PBEsol on r2SCAN+rVV10 geometries run on unsupported (-111) nanosheet comprising 6 cationic layers of m-HfO2 (P21/c), bare, doped with 1 Ti for Hf per 44 Å² cell, dopants in the outermost cation layer (remark: not checked against measurements) finished: energy of solution of rutile TiO2 with formation of monoclinic HfO2 = 0.038 eV per Ti, doping-induced shift of the dopant-side vacuum level relative to the far-side vacuum level = 0.14 eV